Calculated properties

gas-phase ligand exchange Al(CH3CH(CH3)O)(CH3)2 + Ga(CH3)3 → Al(CH3)3 + Ga(CH3CH(CH3)O)(CH3)2 | ωB97X-D3(BJ) | reaction entropy change ΔS at 298 K and a pressure of 1 bar: -8.7 J/(mol K) | ZPE contribution to the enthalpy of reaction: -1.1 kJ mol⁻¹
α-quartz SiO2(10-10) with a vicinal silanol density of 7.6 nm⁻², etch step (*O)2SiF2 + HF(g) + HF(g) → (*O)SiF3 + *OH + HF(g) (HF breaking the Si-O back bond, with a second HF as the proton's relay; once the site has reacted with 1 HF), 1.31 nm² cell | HSE06-D3(BJ)//r²SCAN+rVV10 with a ωB97M-V cluster correction (remark: r2SCAN+rVV10 missed its lab check on barriers; a higher saddle may lie on the way) | activation barrier relative to the adsorbed reactants: 1.91 eV | TS energy relative to isolated reactants: 0.69 eV | activation energy of the reverse reaction starting from the adsorbed products: 0.86 eV